Computed values

| Compound | Symmetry | Case | Theory | Remark | Result |
|---|---|---|---|---|---|
| Al₂B₄AsP₃Sb₂ | Cm | - | PET-OMAD-S (machine-learned potential) | - | formation energy per atom 0.0 eV per atom |
| HfIn₂Se₃ | P2₁/m | neutral hafnium vacancy defect (v_Hf), 48-atom supercell, referenced to the pure elements | optPBE-vdW | doubtful: it includes the strain energy of another functional's geometry | formation enthalpy 4.2 eV |
| BiNa₂Rb | Pmmn | arsenic incorporated on the bismuth sublattice (As_Bi), with 12.5% arsenic | hybrid DFT (HSE06) | - | theoretical largest spacing between adjacent energy levels near the Fermi level 0.255 eV; theoretical electronic gap between occupied and empty levels 0.255 eV |
| CuGd₃O₆ | P1̄ | - | DFT (r2SCAN) | - | bulk modulus 138 GPa |
| LiBa5Nb4O15 | R-3m | F substituting for O (site 1 of 3), 1 in 15 | hybrid DFT (HSE06) | - | DOS within ~0.4 eV of EF 0.169 states/eV per atom |
| ZnCaSrP₂ (010) surface | Cmc2₁ | slab thickness = 8.0 Å | DFT (r2SCAN) | - | CBM depth below vacuum 1.6 eV |
| Ba₂NaO₆I (110) surface | Fm3̄m | slab thickness = 5.9 Å | MACE-MPA-0 (machine-learned potential) | - | surface energy per unit area 0.9 J/m2 |
| La₃CaTe₄ | Cmmm | neutral tellurium vacancy defect (v_Te) (next to 2 Ca and 4 La), 32-atom supercell, referenced to the pure elements | hybrid DFT (HSE06) | doubtful: it includes the strain energy of another functional's geometry | formation enthalpy 4.3 eV |
| Ni₂NbZrGe₄ | P4mm | neutral germanium vacancy defect (v_Ge) (site 1 of 3), 32 atoms per supercell | PBEsol+DMFT | - | maximum PM-phase persistent d-shell moment 0.140 μB; maximum equal-time d-shell moment 1.755 μB |
| Pb₈SSe₆Te | Cmmm | phosphorus incorporated on the selenium sublattice (P_Se) (site 2 of 2), 1 out of 12 | hybrid DFT (HSE06) | - | substitution energy 2.1 eV |
| BeGeP₂ | Fdd2 | - | mBJ | - | optical transition energy (median) 5.349 eV |
| Ga₄N₃P (112̄0) surface | R3m | slab thickness = 6.7 Å | PET-OMat-S (machine-learned potential) | - | surface energy per unit area 0.8 J/m2 |
| In₂ScTe₄ | C2/m | - | r²SCAN+D3(BJ) | - | a-axis lattice constant 7.485 Å; unit-cell parameter b 4.328 Å; lattice constant c 14.93 Å; crystallographic density Dx 5.477 g/cm3; mean nearest-neighbour distance 2.855 Å; average nearest-neighbor distance around Te (CN = 3) 2.875 Å |
| Ni₄ScAs₂ (001) surface | P4₂/mnm | slab thickness = 9.3 Å | DFT (r2SCAN) | - | theoretical band gap 0.0 eV |
| Zn₃Mg₂S₃Te₂ (112̄0) surface | R3m | slab thickness = 6.1 Å | DFT (r2SCAN) | - | IP 5.8 eV |
| HgPbSn4TeSSe4 | Cmmm | - | PET-MAD-S 1.6 (machine-learned potential) | doubtful: the cell and its end members may not have kept one structure | alloy formation enthalpy from the Cmmm parent compounds Pb₂Sn₄TeSSe₄ and Hg₂Sn₄TeSSe₄ -1.498 meV/atom |
| CdCu₂Yb₅ | I4/mcm | - | HSE03 | - | DOS within ~0.4 eV of EF 0.523 states/eV per atom |
| SnWV (110) surface | I4/mmm | slab thickness = 4.5 Å | DFT (r2SCAN) | doubtful | surface energy per unit area 1.8 J/m2 |
| TaSrBa₂O₆ | P2₁/c | - | DFT (r2SCAN) | - | a-axis lattice constant 6.164 Å; unit-cell parameter b 6.140 Å; lattice constant c 10.57 Å |
| AlAu₂Hf (101̄0) surface | P6₃/mmc | slab thickness = 7.6 Å | r²SCAN+SOC | - | vacuum work function 4.4 eV |
| Ta7Cr6 | R-3m | (10-11) surface, 4.2 Å film | N12 | - | vacuum work function 3.6 eV |
| WSi (101) surface | P4/nmm | slab thickness = 11.0 Å | rev-vdW-DF2 | - | vacuum work function 4.9 eV |
| 1T-PtS2 | P-3m1 | - | HSE06+D3 | - | electron effective mass m* 0.32 m₀ |
| CuBaP₂O₇ | P1̄ | lutetium incorporated on the barium sublattice (Lu_Ba), 1 out of 4 | HLE16 | - | theoretical largest spacing between adjacent energy levels near the Fermi level 5.085 eV; theoretical electronic gap between occupied and empty levels 0.000 eV |
| InAl₂Ga₆Ag₃La₃ | F222 | - | DFT-PBEsol | - | volume per atom 20 Å³/atom |
| TiZnF₆ | R3̄ | gallium incorporated on the zinc sublattice (Ga_Zn), 1 out of 4 | hybrid DFT (HSE06) | - | theoretical largest spacing between adjacent energy levels near the Fermi level 5.560 eV; theoretical electronic gap between occupied and empty levels 0.049 eV; net spin magnetization integrated over the cell 1 μB; largest local spin magnetic moment μ_spin 0.267 μB |
| VZr₂N₂ (110) surface | C2/m | slab thickness = 12.3 Å | BEEF-vdW | - | DOS within ~0.2 eV of EF 0.582 states/eV per atom |
| GaAuZr₄ (101) surface | P4/mcc | slab thickness = 4.2 Å | r²SCAN+SOC | - | DOS within ~0.2 eV of EF 1.194 states/eV per atom |
| AlYO₃ (001) surface | Pnma | slab thickness = 5.2 Å | BEEF-vdW | - | theoretical band gap 3.1 eV |
| H₃SBr | R3m | - | HSE06+D3 | - | theoretical band gap 5.7 eV |
| Au₄Y | C2/m | - | DFT (r2SCAN) | - | DOS within ~0.4 eV of EF 0.267 states/eV per atom |
| Ruddlesden–Popper Sn₂Ba₃O₇ | - | vanadium incorporated on the tin sublattice, 1 out of 4 | r²SCAN-L | doubtful: it includes the strain energy of another functional's geometry | substitution energy -2.3 eV |